Computed values

Calculations on La<sub>2</sub>Ir<sub>3</sub>CuTl<sub>4</sub> (space group P-4m2) with HSE06 yield a lowest ω<sub>opt</sub>(Γ) (< 0 if imaginary) of 14.09 cm⁻¹.
Calculations on Zn<sub>2</sub>Hg<sub>2</sub>SSe<sub>2</sub>Te (space group Amm2) with Stillinger-Weber (force field) yield a lowest ω<sub>opt</sub>(Γ) (< 0 if imaginary) of 52.02 cm⁻¹.
Calculations on Cd<sub>2</sub>Zn<sub>4</sub>S<sub>3</sub>Se<sub>3</sub> (space group P3m1) with GGA-PBEsol yield a lowest ω<sub>opt</sub>(Γ) (< 0 if imaginary) of 26.92 cm⁻¹.
Calculations on Zr<sub>5</sub>Ge (space group P-62m) with GGA-PBEsol yield a lowest ω<sub>opt</sub>(Γ) (< 0 if imaginary) of 80.60 cm⁻¹.
With PET-OMat-S (machine-learned potential), we obtain for Hg<sub>4</sub>Zn<sub>4</sub>Se<sub>7</sub>Te (space group P3m1) a lowest ω<sub>opt</sub>(Γ) (< 0 if imaginary) of 12.93 cm⁻¹.
Calculations on Hf2Ta2C3 (space group C2/m) with MACE-MPA-0 (machine-learned potential) yield a lowest ω<sub>opt</sub>(Γ) (< 0 if imaginary) of 116.2 cm⁻¹.
With GGA-PBEsol, we obtain for CsAg<sub>2</sub>TlSe<sub>2</sub> (space group P-3m1) a lowest ω<sub>opt</sub>(Γ) (< 0 if imaginary) of 42.16 cm⁻¹.
With MACE-MPA-0 (machine-learned potential), we obtain for ordered W<sub>0.5</sub>Mo<sub>0.5</sub>O<sub>3</sub> (space group Cmmm) a lowest ω<sub>opt</sub>(Γ) (< 0 if imaginary) of -192.3 cm⁻¹.
With GGA-PBEsol, we obtain for Ti2NiF9 (space group P-3m1) a lowest ω<sub>opt</sub>(Γ) (< 0 if imaginary) of 54.25 cm⁻¹.
With GGA-PBEsol, we obtain for BaCdAsF (space group P4/nmm) (-1.5% uniaxial strain parallel to [001]) a lowest ω<sub>opt</sub>(Γ) (< 0 if imaginary) of 60.27 cm⁻¹.
Calculations on WRu<sub>3</sub> (space group Imm2) with PET-OMat-S (machine-learned potential) yield a lowest ω<sub>opt</sub>(Γ) (< 0 if imaginary) of 101.3 cm⁻¹.
With PET-OMAD-S+D3(BJ) (machine-learned potential), we obtain for C5FeO5 (space group C2/c) (at 1.5 GPa) a lowest ω<sub>opt</sub>(Γ) (< 0 if imaginary) of -25.51 cm⁻¹.
With MACE-MPA-0 (machine-learned potential), we obtain for Mn<sub>4</sub>GaC<sub>2</sub>As (space group P-6m2) a lowest ω<sub>opt</sub>(Γ) (< 0 if imaginary) of 41.12 cm⁻¹.
With PET-OMat-S (machine-learned potential), we obtain for Mg<sub>4</sub>Sc<sub>2</sub>N (space group I4/mmm) a lowest ω<sub>opt</sub>(Γ) (< 0 if imaginary) of 111.0 cm⁻¹.
With PET-OMAD-S (machine-learned potential), we obtain for Al5Sc3 (space group Cmmm) a lowest ω<sub>opt</sub>(Γ) (< 0 if imaginary) of 34.75 cm⁻¹.
Calculations on AuCu3-type YSn<sub>3</sub> (space group Pm-3m) with LDA yield a lowest ω<sub>opt</sub>(Γ) (< 0 if imaginary) of 75.76 cm⁻¹.
With MACE-MPA-0 (machine-learned potential), we obtain for Pb2HgS3 (space group Immm) a lowest ω<sub>opt</sub>(Γ) (< 0 if imaginary) of -72.44 cm⁻¹.
With GGA-PBEsol, we obtain for MoPd<sub>12</sub> (space group Im-3) a lowest ω<sub>opt</sub>(Γ) (< 0 if imaginary) of 79.28 cm⁻¹.
With MACE-MPA-0 (machine-learned potential), we obtain for Mn2Fe5Zn (space group I4/mmm) a lowest ω<sub>opt</sub>(Γ) (< 0 if imaginary) of 121.5 cm⁻¹.
With GGA-PBEsol, we obtain for Sc<sub>4</sub>PtCu<sub>2</sub>Ga (space group R-3m) a lowest ω<sub>opt</sub>(Γ) (< 0 if imaginary) of 63.05 cm⁻¹.
With GGA-PBEsol, we obtain for Hg<sub>2</sub>ZnTe<sub>3</sub> (space group Immm) a lowest ω<sub>opt</sub>(Γ) (< 0 if imaginary) of 21.62 cm⁻¹.
With PET-OMAD-S+D3(BJ) (machine-learned potential), we obtain for Al2PAs (space group P-4m2) a lowest ω<sub>opt</sub>(Γ) (< 0 if imaginary) of 102.1 cm⁻¹.
Calculations on Lu<sub>2</sub>Si<sub>2</sub>O<sub>7</sub> (space group Fd-3m) with GGA-PBEsol yield a lowest ω<sub>opt</sub>(Γ) (< 0 if imaginary) of 43.52 cm⁻¹.
Calculations on C<sub>40</sub>H<sub>60</sub>N<sub>2</sub>O<sub>6</sub> (space group P-1) (2 GPa) with r2SCAN+D3(BJ) (remark: doubtful: the cell isn't fully relaxed) yield a lowest ω<sub>opt</sub>(Γ) (< 0 if imaginary) of 56.76 cm⁻¹.
With EAM (force field), we obtain for FePtPdCu (space group F-43m) a lowest ω<sub>opt</sub>(Γ) (< 0 if imaginary) of 140.1 cm⁻¹.
With MACE-MPA-0 (machine-learned potential), we obtain for Fe<sub>5</sub>Ge<sub>7</sub> (space group I4mm) a lowest ω<sub>opt</sub>(Γ) (< 0 if imaginary) of 82.16 cm⁻¹.
Calculations on Li<sub>4</sub>MnPd<sub>5</sub> (space group P4/mmm) with GGA-PBEsol (remark: not the ground state) yield a lowest ω<sub>opt</sub>(Γ) (< 0 if imaginary) of 54.00 cm⁻¹.
With MACE-MPA-0 (machine-learned potential), we obtain for Ta<sub>5</sub>RuGe<sub>2</sub> (space group P-4m2) a lowest ω<sub>opt</sub>(Γ) (< 0 if imaginary) of 78.89 cm⁻¹.
With PET-OMat-S (machine-learned potential), we obtain for FeIn3 (space group P42/mnm) a lowest ω<sub>opt</sub>(Γ) (< 0 if imaginary) of 43.74 cm⁻¹.
With HSE06, we obtain for Rh<sub>3</sub>NiAl<sub>4</sub> (space group P4/mmm) a lowest ω<sub>opt</sub>(Γ) (< 0 if imaginary) of 98.84 cm⁻¹.
Calculations on Mg<sub>2</sub>BeCd<sub>3</sub>S<sub>6</sub> (space group P3m1) with GGA-PBEsol yield a lowest ω<sub>opt</sub>(Γ) (< 0 if imaginary) of 27.25 cm⁻¹.
Calculations on USeAs (space group P4/nmm) with GGA-PBEsol yield a lowest ω<sub>opt</sub>(Γ) (< 0 if imaginary) of 64.34 cm⁻¹.